## La$_6$P$_3$SeS$_2$(001) surface (C2/m), top layer a half layer of P, then La and S
r2SCAN+rVV10 results
tensile surface stress averaged over directions: 0.4 N/m

## magnesium germanium nitride (MgGeN$_2$) (Cm), $\mathrm{N_{Ge}}$, 2a site (0.5, 0, 0.51), in equilibrium with the host's decomposition products
r2SCAN with HSE06 band edges results
formation energy with Fermi level at valence band top (charge +1): 5.65 eV
formation energy with Fermi level at valence band top (charge 0): 6.23 eV
formation energy with Fermi level at valence band top (charge -1): 7.99 eV
formation energy with Fermi level at valence band top (charge -2): 10.97 eV